First-principles data

ωB97M-V//r2SCAN+rVV10 gives pyrrole adsorbed on bare anatase TiO2(101) (not dissociated, surface concentration 0.86E14 cm-2) an adsorption energy (negative if bound) of -0.90 eV.